Simulation summary

gaseous Cr(CO)4, name: tetracarbonylchromium by G0W0@ωB97X-D3(BJ)//ωB97X-D3(BJ) (remark: not checked against measurements) → vertical ionization energy from occupied level 7 (counted from the HOMO, degenerate levels as one) 15.9 eV, vertical ionization energy from occupied level 8 (counted from the HOMO, degenerate levels as one) 16.3 eV, vertical ionization energy from occupied level 9 (counted from the HOMO, degenerate levels as one) 18.3 eV, vertical ionization energy from occupied level 10 (counted from the HOMO, degenerate levels as one) 18.9 eV, vertical ionization energy from occupied level 11 (counted from the HOMO, degenerate levels as one) 19.2 eV, vertical ionization energy from occupied level 12 (counted from the HOMO, degenerate levels as one) 34.0 eV